First-principles data

the aqueous cleavage of the Ge-Ge bond of GeH(GeH3)(OH)-GeH3 (a cluster model of germanium) by HF with H3O⁺ (3 further explicit waters, etchant at 1 mol/L, its parts already together, associative path) was studied in r2SCAN-D4/SMD//B3LYP-D4 (remark: this method missed its lab check; in ωB97M-V/SMD it lies below a neighboring minimum, so is no barrier from that side), where its Gibbs free energy change at 25 °C from the isolated reactants to the third transition state (transfer of hydrogen) equals 134.3 kJ mol⁻¹.
the reaction NiCp(NO)* → Ni(cyclo[CCHCHCHCH])(NO)* + H* on Si-terminated NiSi2(111) precovered with 7.8 H per nm² (simulation cell of 1.15 nm² in the surface plane) was studied in r2SCAN+rVV10//rev-vdW-DF2 (remark: the same calculation in rev-vdW-DF2 missed its lab check on clean surfaces' barriers; the surface itself rearranges; the layer rearranges into a higher form than its reference, and a lower one may exist; it binds differently on the clean surface), where its TS energy shift, covered minus clean surface, gas-referenced equals 1.43 eV.
Within DFT-PBEsol, the band of the umbrella of CH3 bonded to C (6 modes per cell) at the reacting site after the step Si-H* + Mo(NtBu)2(NMe2)2 → Si-Mo(NtBu)2(NMe2)* + HNMe2 on H-passivated Si(100)-2×1 surface made up of H–Si–Si–H dimers (lateral cell size 1.2 nm²) (remark: the product may have lower forms) is found to have an intensity-weighted harmonic frequency ΣI_iω_i/ΣI_i of 1310 cm-1.
Within HISS, interstitial O near the interface of HfO2 on Si(001) (0.9 Å into the Si from interface 2, the lower (001) face of Si against HfO2, bonded to 2 Si at charge 0, bonded to 2 Si at charge -2, Fermi level at the VBM of Si, against O2 molecules) (remark: one site in one model; the defect moves or rebonds away from this site; not checked against measurements) is found to have a formation energy, charge state -2 of -0.12 eV.
Within transition-state theory on r2SCAN+rVV10, the reaction O-InMe2* + N2O → O-InMe(OMe)* + N2 (oxidant's insertion; following O-H* + InMe3 → O-InMe2* + CH4; the grafted In is bonded to one O and one OH of the surface) on bixbyite-phase In2O3(111) with a hydroxyl coverage of 3.4 bridging OH per nm² (periodic cell with a 1.78 nm² cross section) (remark: not checked against measurements) is found to have a base-10 logarithm of the forward reaction rate (s⁻¹ per vacant site) for the gaseous reactant at 1 Torr and 100 °C of -19.4, a base-10 logarithm of the forward reaction rate (s⁻¹ per vacant site) for the gaseous reactant at 1 Torr and 200 °C of -14.6, a base-10 logarithm of the forward reaction rate (s⁻¹ per vacant site) for the gaseous reactant at 1 Torr and 300 °C of -11.5, a base-10 logarithm of the forward reaction rate (s⁻¹ per vacant site) for the gaseous reactant at 1 Torr and 400 °C of -9.2, a base-10 logarithm of the forward reaction rate constant (s⁻¹) from the adsorbed complex at 100 °C of -14.3 and a base-10 logarithm of the forward reaction rate constant (s⁻¹) from the adsorbed complex at 200 °C of -8.5.
Within RPBE//r2SCAN+rVV10, the reaction O-Sn(NMe2)(OH)2* + H2O → O-Sn(OH)3* + HNMe2 (co-reactant's ligand exchange; following O-H* + Sn(NMe2)4 → O-Sn(NMe2)3* + HNMe2 and then O-Sn(NMe2)3* + H2O → O-Sn(NMe2)2(OH)* + HNMe2 and then O-Sn(NMe2)2(OH)* + H2O → O-Sn(NMe2)(OH)2* + HNMe2; the grafted Sn is bonded to one O of the surface) on α-cristobalite SiO2(101) with 4.9 single silanols per nm² (1.63 nm² cell) (remark: r2SCAN+rVV10 missed its lab check on barriers) is found to have a barrier height ΔE‡ referenced to the adsorbed reactant state of 0.20 eV, a TS energy relative to isolated reactants of 0.04 eV, a back-reaction barrier from the surface-bound products of 0.75 eV and an overall energy barrier including desorption (largest rise from any state to a subsequent one) of 0.48 eV.
An O atom (bonded to 2 Ga and 1 Zn; 2.62 Å from the defect) at an O vacancy with one H 3.5 Å away (charge -1; as H on metal; the missing O was bonded to 1 Ga and 3 Zn; the metals nearest to the vacant site are Zn at 1.5 Å, Ga at 1.7 Å, Zn at 2.0 Å, In at 3.3 Å and Ga at 3.5 Å) in amorphous In-Ga-Zn oxide (In:Ga:Zn = 3:2:1) was studied in HSE06 on r2SCAN geometries (remark: such values missed their lab check; a learned potential made the glass; metals trap two of the electrons, and in HSE06 such forms are almost never as stable as charge +1), where its ¹⁷O quadrupolar coupling constant C_Q equals 4.96 MHz.
the gas-phase reaction (CH3C5H4)Rh(C6H8) + CH3CH2OH → Rh(CH3CH2O)(C6H8) + CH3C5H5 (MeCpH: 1-methylcyclopentadiene, chd: 1,3-cyclohexadiene) was studied in ωB97X-D3(BJ), where its length of the first reactant's rhodium–carbon bond undergoing reaction equals 2.20 Å, its Rh–C Mayer bond order in the first reactant (reacting bond) equals 1.85, its Hirshfeld charge of Rh in the first reactant equals 0.33 e, its d(H–O) of the reacting bond in the second reactant equals 0.96 Å and its MBO(H–O) for the reacting bond in the second reactant equals 0.98.
gaseous La(SH)3 (name: tris(sulfanyl)lanthanum) was studied in G0W0@ωB97X-D3(BJ)//ωB97X-D3(BJ) (remark: not checked against measurements), where its binding energy of occupied level 1 counted down from the HOMO, degenerate levels counted once equals 9.5 eV, its binding energy of occupied level 2 counted down from the HOMO, degenerate levels counted once equals 9.8 eV, its binding energy of occupied level 3 counted down from the HOMO, degenerate levels counted once equals 9.8 eV, its binding energy of occupied level 4 counted down from the HOMO, degenerate levels counted once equals 10.4 eV, its binding energy of occupied level 5 counted down from the HOMO, degenerate levels counted once equals 13.6 eV and its binding energy of occupied level 6 counted down from the HOMO, degenerate levels counted once equals 21.1 eV.
the reaction Mo((CH3)3CN)2Cl2* → Mo((CH3)3CN)2Cl* + Cl* on Mo(110) precovered with 14.3 Zn per nm² (simulation cell of 1.75 nm² in the surface plane) was studied in RPBE//rev-vdW-DF2 (remark: the top lies below the separated reactants or products), where its apparent activation energy relative to the gas-phase reactant equals 0.81 eV.
Within LAK, the Ge_Hf defect in a Mo(110)/monoclinic HfO2(010)/Mo(110) capacitor (O excess of 5.6 nm⁻²) (interface 1, 2.8 Å from the electrode's outer plane, site bound to 7 O, 9.4×10¹³ /cm²) (remark: one site in one model; includes another atom's leaving its site; not checked against measurements) is found to have a formation energy at the electrode Fermi level, referenced to Ge and hcp Hf of 5.89 eV.
A surface Mg atom (bonded to H and 5 O; level with the adsorbate-free surface's top heavy atom) beside intact adsorbed SiH2(NEt2)2 on bare (100) face of MgO (surface coverage 0.57 nm⁻²) was studied in HSE06 ΔSCF on r2SCAN+rVV10 geometries (remark: its lab check passed, but had no case like this), where its XPS chemical shift of Mg 2p3/2 from the substrate component equals 0.59 eV.